Simulation summary

Li$_{2}$SiSe$_{3}$ (Cmc2$_{1}$) | HSE (remark: doubtful: it includes the strain energy of another functional's geometry) | E$_{f}$ -0.99 eV/atom
VCr$_{2}$ (I4/mmm) | HSE (remark: doubtful: it includes the strain energy of another functional's geometry) | E$_{f}$ 0.58 eV/atom